DFT results

* PtPdF₅ (space group C2/c), neutral Pt on the Pd site, relative to the pure elements, supercell of 28 atoms: AM05 (remark: doubtful: it includes the strain energy of another functional's geometry) formation energy E_f 0.87 eV
* Nb₂W₃MoC₆ (space group Pmm2): PET-OMat-S (machine-learned potential) VRH shear modulus G 211.3 GPa, modulus of elasticity (Hill average) 523.6 GPa, Poisson's ratio (Voigt–Reuss–Hill average) 0.239
* MnMoP₂ (space group P6₃/mmc): HSE (remark: doubtful: it includes the strain energy of another functional's geometry) ΔHf -0.44 eV atom⁻¹
* SrAu₆Ge (space group R3̄m), (112̄0) face, 6.9 Å slab: r²SCAN surface energy γ 0.75 J m-2
* rock salt strontium oxide (space group Fm3̄m), Lu incorporated on the Sr sublattice, substitution level 1/16: HSE (remark: doubtful) net spin magnetic moment per cell 0.000 μB, largest on-site spin moment 0.000 μB
* Sr₂Pd₃ZnAlGa₃ (space group Cm): BEEF-vdW electronic DOS in a window of about ±0.4 eV centered on the Fermi energy 0.520 states/eV per atom
* Y₃CuAl₃Si₂ (space group P6̄2m): PET-OMAD-S (machine-learned potential) (remark: without LO-TO splitting) highest-frequency Γ mode without LO–TO splitting 310 cm⁻¹
* CdHgZn₆Te₈ (space group Cm), neutral Zn self-interstitial, cell size N_atoms = 32: r²SCAN maximum displacement of a host atom from its unrelaxed position 2.714 Å
* Zr2PdSb3 (space group P-4m2), neutral Sb vacancy (5-fold site), 24-atom cell, from the pure elements: r2SCAN-L (remark: doubtful: it includes the strain energy of another functional's geometry) formation energy E_f 2.33 eV
* Rb2Al2Se3S (space group P1): GGA-PBEsol mean clamped-ion dielectric constant 3.973, strong-absorption onset (α = 10 μm⁻¹) 3.835 eV, R at 589 nm 15.34 %, 589 nm refractive index 2.288, 589 nm extinction coefficient 0.000, 193 nm refractive index 2.151
* Y₈Co₃IrPd₂ (space group Pm): HISS calculated band gap 0.00 eV
* MgMn₂F₆ (space group R3̄), (0001) face, 15.2 Å slab: r²SCAN (remark: doubtful: the cell's symmetry or starting geometry may have kept it from a lower structure) IP 6.83 eV